DFT results

Crystal & Case & Functional & Remark & Surface stress along the 7.13 Å cell edge (tensile positive) [N/m] & Diagonal component of the surface stress tensor perpendicular to the 7.13 Å lattice vector (tension taken as positive) [N/m] & abs. shear surface stress (along the 7.13 Å cell axis) [N/m] \\
\hline
freestanding HfO2 membrane with (101) faces and 5 cation layers, derived from the tetragonal P42/nmc polymorph & indexed in a 3.6 × 3.6 × 5.2 Å basis, double-sided HF adsorption, 1 per side per 45 Å² cell & r2SCAN+rVV10 & not checked against measurements & 2.05 & 3.66 & 1.18 \\